Simulation summary

| Crystal | Symmetry | System | Method | Remark | Result |
|---|---|---|---|---|---|
| Ca3Au8Si3 | #2 | Ag_Au (site 4 of 4), substituted fraction x = 1/16 | r²SCAN | - | N(E) within ~0.4 eV of EF 0.344 states/eV per atom |
| Ca6AlFeO2 | #225 | - | GGA-PBEsol | - | mean atomic volume 21.6 A^3/atom |
| Y2ZrN3 | #164 | (10-10) surface plane, 5.8-Å-thick slab | r2SCAN+SOC | doubtful: it includes the strain energy of another functional's geometry | surface energy σ 2.30 J/m² |
| CaCo2Sn2 | I4/mmm | (100) surface, 8.3 Å film | r²SCAN | - | net magnetization 0.60 μ_B/atom |
| MgYPd | #189 | (10-10) surface plane, 6.4-Å-thick slab | r2SCAN+D3(BJ)-ATM | - | N(E) within ~0.2 eV of EF 0.779 states/eV per atom |
| Sr2Cu2CoO2S2 | #139 | (100) surface plane, 3.8-Å-thick slab | r²SCAN | - | N(E) within ~0.2 eV of EF 0.184 states/eV per atom; electron spin polarization in an energy window around EF -49.78 %; largest atomic spin magnetic moment 2.284 μB |
| Heusler HfNi2Al | Fm-3m | neutral Al-on-Ni antisite, 32-atom cell, from the pure elements | rMS-RPBEl | doubtful: it includes the strain energy of another functional's geometry | ΔEf 1.07 eV |
| RhAsTe | Pca21 | (010) surface, 12.3 Å film | HSEsol | - | computed E_gap 0.77 eV |
| ZrPdSn | #62 | (010) surface plane, 6.8-Å-thick slab | HSE | - | vacuum work function 4.41 eV |
| PdCd | - | (110) thin film, ~11 Å thick, outermost Cd replaced by Ag | GGA-PBEsol | doubtful | N(E) within ~0.2 eV of EF 0.328 states/eV per atom |
| Zr2TaSnSe8 | #6 | - | HISS | - | N(E) within ~0.4 eV of EF 0.173 states/eV per atom |
| MgCdZnTe3 | - | (010) thin film, ~9 Å thick, indexed on the ordered crystal's axes, outermost Te replaced by S | HSE | - | ionization potential (IP) 6.06 eV |
| Ca3Ga5 | P21/m | - | GGA-PBEsol | - | N(E) within ~0.4 eV of EF 0.328 states/eV per atom |
| luzonite (Cu3AsS4) | - | Li_As, substituted fraction x = 1/4 | GGA-PBEsol | - | substitution energy -0.56 eV |
| ScZr4Cu | #123 | (110) surface plane, 8.9-Å-thick slab | vdW-DF-cx | - | vacuum work function 2.99 eV |
| BaSrFeO4 | #63 | - | r²SCAN | - | lattice parameter a 5.546 Å; lattice parameter b 12.72 Å; unit-cell parameter c 5.547 Å |
| SrPO3F | #14 | (001) surface plane, 6.9-Å-thick slab | HSE | - | computed E_gap 6.59 eV |
| Pb2Cd2S3Te | Cm | (010) surface, 8.2 Å film | GGA-PBEsol | - | ionization potential (IP) 4.95 eV |
| Pt2NiZn | #139 | (100) surface plane, 5.8-Å-thick slab | r²SCAN | - | N(E) within ~0.2 eV of EF 0.768 states/eV per atom; electron spin polarization in an energy window around EF -40.32 %; largest atomic spin magnetic moment 1.136 μB |
| Rb2PbCd2Se4 | #12 | - | PET-OMAD-S+D3(BJ) (machine-learned potential) | - | heat of formation -0.79 eV per atom |
| MnAl2 | Fddd | Si substituting for Al, 25% Si | v2-sregTM | doubtful: the cells may differ in a second way, such as a distortion that only some of them made, so their differences needn't come from the stated change | N(E) within ~0.4 eV of EF 0.483 states/eV per atom; electron spin polarization in an energy window around EF -12.06 %; total magnetization of the cell 3.282 μB; largest atomic spin magnetic moment 1.874 μB |
| MoInO4 | #65 | (010) surface plane, 13.6-Å-thick slab | GGA-PBEsol | doubtful: the cell isn't fully relaxed | computed E_gap 0.00 eV |
| BaCuBiTe3 | P-1 | neutral Cu-on-Bi antisite, 36-atom cell, from the pure elements | HSE | doubtful: it includes the strain energy of another functional's geometry | ΔEf 1.70 eV |
| Ca2AuGa | Fm-3m | Si substituting for Ga, 1 in 8 | HSE | - | N(E) within ~0.4 eV of EF 0.485 states/eV per atom |